Relaxed structures from a DFT study of Y on La's site next to interstitial H in La2O3 (P-3m1)

They can include metastable forms, forms that only their symmetry keeps from distorting, and reference structures, such as a clean host or a free molecule. Many lattices were held, and may come from another functional. Learned potentials proposed many of the starting structures, and made any amorphous part.

A supercell with the defect (1 H, 27 La, 42 O and 1 Y atoms, charge -1), relaxed in r2SCAN:
71
Lattice="9.8381 -3.408 0 1.9676 -10.224 -6.127 -1.9676 10.224 -6.127" pbc="T T T"
O 9.822 -3.428 -12.213
La 5.839 -1.109 -10.761
La 7.895 -4.533 -10.675
La 1.872 -1.112 -10.682
La -0.05 2.179 -10.68
O 9.81 -5.797 -10.096
O 3.899 -2.276 -10.105
O 7.747 -2.236 -10.119
O 5.904 1.149 -10.1
O 2.03 1.193 -10.146
H 9.785 -3.435 -9.142
O 5.9 -7.903 -8.326
O 4.024 -4.589 -8.295
O 2.046 -1.201 -8.252
O 5.908 -1.14 -8.28
O 3.91 2.258 -8.263
O 7.863 2.268 -8.335
O -0.031 2.37 -8.274
O 9.848 -7.946 -8.239
O 7.68 -4.642 -8.231
Y 5.845 -5.764 -7.734
La 9.793 -5.605 -7.692
La 7.912 -2.34 -7.693
La 1.891 1.097 -7.71
La 5.885 1.135 -7.652
La 7.863 -9.072 -7.642
La 1.998 -5.668 -7.61
La 3.98 -2.317 -7.631
La 3.942 4.545 -7.613
La 0.002 4.588 -7.644
O 5.904 -10.203 -6.194
O 4.134 -6.721 -6.21
O 9.818 -3.398 -6.155
O 5.901 3.38 -6.156
O -0.036 6.806 -6.157
O 9.824 -10.231 -6.134
O 7.759 -6.788 -6.132
O 2.028 -3.438 -6.109
O 3.953 -0.022 -6.089
O 7.875 0.018 -6.07
O 1.938 3.419 -6.09
O 3.911 6.8 -6.137
O 5.894 -3.424 -6.049
La 3.927 2.261 -4.651
La 9.862 -7.968 -4.647
La 5.931 -7.882 -4.65
La 3.968 -4.55 -4.637
La 7.841 -4.547 -4.647
La 1.981 -1.149 -4.633
La 5.908 -1.149 -4.623
La 7.871 2.212 -4.613
La 0.006 2.282 -4.613
La 1.988 5.671 -4.615
O 1.98 -5.709 -4.013
O 9.835 -5.69 -4
O 1.967 1.127 -3.955
O 3.932 4.519 -3.961
O 5.918 -5.663 -3.887
O 3.931 -2.268 -3.939
O 7.889 -2.268 -3.942
O 5.89 1.129 -3.938
O 0.019 4.545 -3.912
O 3.935 -4.538 -2.165
O 7.88 -4.539 -2.163
O 1.95 -1.131 -2.177
O 5.905 -1.139 -2.164
O 0.022 2.275 -2.123
La 9.827 -5.691 -1.52
La 3.923 -2.265 -1.502
La 7.867 -2.268 -1.499
La 2.003 1.141 -1.507

A supercell with the defect (1 H, 27 La, 42 O and 1 Y atoms, charge -1), relaxed in HSE06:
71
Lattice="9.8381 -3.408 0 1.9676 -10.224 -6.127 -1.9676 10.224 -6.127" pbc="T T T"
O 9.815 -3.431 -12.196
La 5.834 -1.104 -10.752
La 7.889 -4.524 -10.668
La 1.854 -1.114 -10.671
La -0.058 2.17 -10.67
O 9.794 -5.798 -10.09
O 3.893 -2.273 -10.111
O 7.741 -2.234 -10.115
O 2.024 1.189 -10.146
O 5.899 1.159 -10.11
H 9.778 -3.438 -9.146
O 7.866 2.259 -8.351
O 5.893 -7.926 -8.35
O 4.045 -4.585 -8.294
O 2.034 -1.204 -8.252
O 5.902 -1.128 -8.291
O 3.899 2.259 -8.264
O -0.034 2.366 -8.28
O 9.854 -7.942 -8.222
O 7.666 -4.628 -8.238
Y 5.854 -5.8 -7.748
La 9.772 -5.594 -7.703
La 7.906 -2.334 -7.698
La 1.88 1.093 -7.722
La 5.878 1.146 -7.666
La 7.863 -9.074 -7.649
La 2.012 -5.659 -7.615
La 3.98 -2.31 -7.642
La 3.943 4.547 -7.622
La 0.005 4.586 -7.649
O 5.903 -10.201 -6.211
O 7.708 -6.78 -6.171
O 4.165 -6.717 -6.222
O 9.798 -3.4 -6.17
O 5.905 3.361 -6.184
O -0.059 6.797 -6.163
O 9.823 -10.231 -6.121
O 2.068 -3.45 -6.094
O 3.955 -0.027 -6.083
O 7.891 0.028 -6.057
O 1.924 3.425 -6.085
O 3.908 6.788 -6.128
O 5.901 -3.351 -6.006
La 3.927 2.244 -4.651
La 9.874 -7.987 -4.639
La 5.922 -7.871 -4.648
La 3.97 -4.535 -4.625
La 7.839 -4.533 -4.633
La 1.982 -1.158 -4.622
La 5.91 -1.155 -4.61
La 7.877 2.208 -4.6
La 0.009 2.292 -4.599
La 2.001 5.668 -4.602
O 1.989 -5.713 -4.014
O 9.827 -5.701 -4.017
O 1.96 1.117 -3.961
O 3.937 4.5 -3.969
O 5.922 -5.655 -3.885
O 3.926 -2.26 -3.917
O 7.902 -2.262 -3.925
O 5.898 1.133 -3.932
O 0.027 4.552 -3.897
O 3.935 -4.535 -2.162
O 7.883 -4.537 -2.162
O 1.939 -1.139 -2.178
O 5.909 -1.144 -2.154
O 0.03 2.28 -2.112
La 9.822 -5.707 -1.531
La 3.921 -2.262 -1.503
La 7.873 -2.265 -1.503
La 2.006 1.131 -1.52

A supercell with the defect (1 H, 27 La, 42 O and 1 Y atoms, charge -1), relaxed in PBEsol:
71
Lattice="9.8381 -3.408 0 1.9676 -10.224 -6.127 -1.9676 10.224 -6.127" pbc="T T T"
O 9.808 -3.431 -12.183
La 5.837 -1.102 -10.751
La 7.89 -4.518 -10.671
La 1.847 -1.113 -10.67
La -0.06 2.167 -10.67
O 9.79 -5.797 -10.082
O 3.892 -2.273 -10.109
O 7.741 -2.234 -10.101
O 2.023 1.184 -10.137
O 5.897 1.164 -10.107
H 9.782 -3.436 -9.153
O 5.891 -7.934 -8.364
O 7.869 2.253 -8.362
O 4.048 -4.585 -8.296
O 2.028 -1.207 -8.257
O 5.901 -1.125 -8.29
O 3.895 2.261 -8.264
O -0.035 2.364 -8.283
O 9.856 -7.944 -8.215
O 7.669 -4.622 -8.246
Y 5.861 -5.811 -7.75
La 9.767 -5.59 -7.701
La 7.909 -2.334 -7.693
La 1.875 1.09 -7.721
La 5.878 1.154 -7.667
La 7.858 -9.075 -7.649
La 2.02 -5.658 -7.612
La 3.979 -2.31 -7.643
La 3.946 4.548 -7.621
La 0.01 4.588 -7.647
O 5.907 -10.194 -6.225
O 7.674 -6.772 -6.186
O 4.172 -6.726 -6.228
O 9.792 -3.402 -6.185
O 5.915 3.355 -6.204
O -0.073 6.79 -6.172
O 9.819 -10.24 -6.107
O 2.086 -3.451 -6.087
O 3.949 -0.032 -6.075
O 1.917 3.431 -6.076
O 3.913 6.793 -6.126
O 5.898 -3.346 -5.987
O 7.903 0.037 -6.043
La 5.918 -7.868 -4.652
La 3.922 2.238 -4.657
La 9.881 -7.995 -4.64
La 3.973 -4.528 -4.625
La 7.835 -4.53 -4.634
La 1.984 -1.162 -4.623
La 5.909 -1.154 -4.613
La 7.879 2.206 -4.599
La 0.007 2.299 -4.6
La 2.006 5.665 -4.602
O 1.994 -5.713 -4.008
O 9.825 -5.706 -4.02
O 1.956 1.115 -3.96
O 3.942 4.496 -3.972
O 5.921 -5.654 -3.881
O 3.926 -2.257 -3.908
O 7.902 -2.262 -3.923
O 5.897 1.135 -3.931
O 0.031 4.557 -3.887
O 3.94 -4.531 -2.163
O 7.883 -4.536 -2.168
O 1.937 -1.14 -2.181
O 5.91 -1.142 -2.161
O 0.028 2.283 -2.117
La 9.82 -5.716 -1.534
La 3.922 -2.258 -1.5
La 7.871 -2.264 -1.505
La 2.007 1.131 -1.523

A supercell with the defect (1 H, 27 La, 42 O and 1 Y atoms, charge -1), relaxed in RPBE:
71
Lattice="9.8381 -3.408 0 1.9676 -10.224 -6.127 -1.9676 10.224 -6.127" pbc="T T T"
O 9.823 -3.429 -12.207
La 5.837 -1.108 -10.762
La 7.899 -4.529 -10.676
La 1.869 -1.111 -10.683
La -0.046 2.179 -10.682
O 9.809 -5.8 -10.098
O 3.899 -2.276 -10.11
O 7.748 -2.234 -10.119
O 5.903 1.149 -10.102
O 2.032 1.193 -10.146
H 9.787 -3.435 -9.144
O 5.9 -7.906 -8.325
O 4.024 -4.589 -8.292
O 2.046 -1.201 -8.252
O 5.909 -1.139 -8.275
O 3.908 2.258 -8.258
O 7.863 2.267 -8.338
O -0.029 2.372 -8.274
O 9.848 -7.945 -8.231
O 7.683 -4.638 -8.229
Y 5.846 -5.766 -7.731
La 9.794 -5.601 -7.692
La 7.917 -2.338 -7.693
La 1.89 1.096 -7.709
La 5.884 1.137 -7.651
La 7.865 -9.075 -7.641
La 1.997 -5.668 -7.607
La 3.982 -2.317 -7.63
La 3.944 4.545 -7.61
La 0.002 4.592 -7.644
O 5.906 -10.204 -6.196
O 4.13 -6.725 -6.205
O 9.818 -3.396 -6.161
O 5.904 3.376 -6.163
O -0.038 6.8 -6.161
O 9.821 -10.231 -6.137
O 7.754 -6.786 -6.13
O 2.031 -3.436 -6.108
O 3.952 -0.022 -6.087
O 7.879 0.023 -6.067
O 1.937 3.421 -6.086
O 3.911 6.801 -6.139
O 5.893 -3.423 -6.044
La 9.862 -7.969 -4.651
La 5.932 -7.879 -4.652
La 3.926 2.258 -4.654
La 3.968 -4.549 -4.638
La 7.84 -4.546 -4.649
La 1.983 -1.151 -4.634
La 5.908 -1.151 -4.626
La 7.872 2.208 -4.615
La 0.008 2.284 -4.614
La 1.989 5.67 -4.616
O 1.981 -5.709 -4.018
O 9.835 -5.69 -4.006
O 1.966 1.125 -3.957
O 3.936 4.518 -3.966
O 5.919 -5.662 -3.888
O 3.93 -2.267 -3.938
O 7.892 -2.268 -3.945
O 5.891 1.128 -3.94
O 0.02 4.546 -3.91
O 3.936 -4.538 -2.163
O 7.882 -4.538 -2.159
O 1.948 -1.132 -2.173
O 5.905 -1.14 -2.164
O 0.023 2.274 -2.118
La 9.827 -5.695 -1.519
La 3.923 -2.265 -1.499
La 7.866 -2.267 -1.499
La 2.004 1.139 -1.506
